Computed values

When NiTi4O4(PO4)4 (#14) is calculated with r²SCAN+U, the electrons per atom (filled shells, O 2p) is 4.9 and the band centre from the valence band top (filled shells, O 2p) is -2.85 eV. When Pd2PtZn3 (#123) is calculated with r2SCAN, the electrons per atom (filled shells, Pd 4d) is 9.6, the band centre from the Fermi level (filled shells, Pd 4d) is -3.28 eV, the electrons per atom (filled shells, Pt 5d) is 9.3, the band centre from the Fermi level (filled shells, Pt 5d) is -3.54 eV, the electrons per atom (filled shells, Zn 3d) is 10 and the band centre from the Fermi level (filled shells, Zn 3d) is -7.49 eV. We ran r²SCAN+rVV10 on C20H14MnO10 (#2) and found that its electrons per atom (filled shells, Mn 3d) is 5.2, its band centre from the valence band top (filled shells, Mn 3d) is -1.89 eV, its electrons per atom (filled shells, H 1s) is 0.5, its band centre from the valence band top (filled shells, H 1s) is -7.36 eV, its electrons per atom (filled shells, C 2p) is 2.3 and its band centre from the valence band top (filled shells, C 2p) is -6.32 eV. When ScTi2AlC (#123) is calculated with r2SCAN, the electrons per atom (filled shells, C 2p) is 3.4 and the band centre from the Fermi level (filled shells, C 2p) is -3.40 eV. We ran r2SCAN on La2RhIr3P4 (P-4m2) and found that its electrons per atom (filled shells, La 5d) is 2.3, its band centre from the Fermi level (filled shells, La 5d) is -3.26 eV, its electrons per atom (filled shells, La 4f) is 0.2, its band centre from the Fermi level (filled shells, La 4f) is -2.23 eV, its electrons per atom (filled shells, Rh 4d) is 8.3 and its band centre from the Fermi level (filled shells, Rh 4d) is -3.14 eV. We ran r²SCAN+rVV10 on Ca4S3Cl2 (#12) and found that its electrons per atom (filled shells, S 3p) is 5.4, its band centre from the valence band top (filled shells, S 3p) is -0.98 eV, its electrons per atom (filled shells, Cl 3p) is 5.8 and its band centre from the valence band top (filled shells, Cl 3p) is -3.19 eV. We ran r2SCAN on SrAu3Ga5 (Cmcm) and found that its electrons per atom (filled shells, Au 5d) is 9.6, its band centre from the Fermi level (filled shells, Au 5d) is -5.41 eV, its electrons per atom (filled shells, Ga 4s) is 1.2, its band centre from the Fermi level (filled shells, Ga 4s) is -6.47 eV, its electrons per atom (filled shells, Ga 4p) is 2.3 and its band centre from the Fermi level (filled shells, Ga 4p) is -3.97 eV. When Fe2Nb2O7 (C2/m) is calculated with r²SCAN+U, the electrons per atom (filled shells, Fe 3d) is 6.1, the band centre from the valence band top (filled shells, Fe 3d) is -3.49 eV, the electrons per atom (filled shells, Nb 4d) is 2.6, the band centre from the valence band top (filled shells, Nb 4d) is -5.36 eV, the electrons per atom (filled shells, O 2p) is 4.9 and the band centre from the valence band top (filled shells, O 2p) is -4.17 eV. We ran r²SCAN+rVV10 on C11H19ClNNbOSi (P-1) and found that its electrons per atom (filled shells, Si 3p) is 1.5, its band centre from the valence band top (filled shells, Si 3p) is -4.06 eV, its electrons per atom (filled shells, C 2p) is 3.1, its band centre from the valence band top (filled shells, C 2p) is -4.11 eV, its electrons per atom (filled shells, O 2p) is 5.0 and its band centre from the valence band top (filled shells, O 2p) is -3.61 eV. When ThCr2Si2-type BaPd2As2 is calculated with r2SCAN, the electrons per atom (filled shells, Ba 5p) is 6.0, the band centre from the Fermi level (filled shells, Ba 5p) is -13.26 eV, the electrons per atom (filled shells, Pd 4d) is 9.3, the band centre from the Fermi level (filled shells, Pd 4d) is -3.05 eV, the electrons per atom (filled shells, As 4s) is 1.7 and the band centre from the Fermi level (filled shells, As 4s) is -11.17 eV. We ran r2SCAN on K2La(NO3)5·2H2O (#43) and found that its electrons per atom (filled shells, N 2p) is 1.8, its band centre from the valence band top (filled shells, N 2p) is -7.49 eV, its electrons per atom (filled shells, H 1s) is 0.4, its band centre from the valence band top (filled shells, H 1s) is -6.43 eV, its electrons per atom (filled shells, O 2p) is 4.5 and its band centre from the valence band top (filled shells, O 2p) is -2.94 eV. When FeRh6Pd (P4/mmm) is calculated with r2SCAN, the electrons per atom (filled shells, Fe 3d) is 6.4, the band centre from the Fermi level (filled shells, Fe 3d) is -3.55 eV, the electrons per atom (filled shells, Rh 4d) is 8.2, the band centre from the Fermi level (filled shells, Rh 4d) is -2.79 eV, the electrons per atom (filled shells, Pd 4d) is 9.1 and the band centre from the Fermi level (filled shells, Pd 4d) is -3.41 eV. We ran r²SCAN+rVV10 on C8H11Br3Ti (P-1) and found that its electrons per atom (filled shells, Ti 3d) is 2.5, its electrons per atom (filled shells, C 2p) is 3.2, its electrons per atom (filled shells, H 1s) is 0.7, its band centre from the valence band top (filled shells, H 1s) is -4.91 eV, its electrons per atom (filled shells, Br 4p) is 5.4 and its band centre from the valence band top (filled shells, Br 4p) is -1.79 eV. When SnV3O8 (#8) is calculated with r²SCAN+U, the electrons per atom (filled shells, O 2p) is 4.9 and the band centre from the valence band top (filled shells, O 2p) is -4.31 eV. When Y5Ru19P12 (#189) is calculated with r2SCAN, the electrons per atom (filled shells, Y 4d) is 2.1, the band centre from the Fermi level (filled shells, Y 4d) is -2.81 eV, the electrons per atom (filled shells, Ru 4d) is 7.4, the band centre from the Fermi level (filled shells, Ru 4d) is -2.64 eV, the electrons per atom (filled shells, P 3p) is 3.4 and the band centre from the Fermi level (filled shells, P 3p) is -5.11 eV. We ran r²SCAN+rVV10 on CdTc2O8 (#164) and found that its electrons per atom (filled shells, Cd 4d) is 9.9, its band centre from the valence band top (filled shells, Cd 4d) is -5.48 eV, its electrons per atom (filled shells, Tc 4d) is 4.2, its band centre from the valence band top (filled shells, Tc 4d) is -4.13 eV, its electrons per atom (filled shells, O 2p) is 4.7 and its band centre from the valence band top (filled shells, O 2p) is -1.78 eV.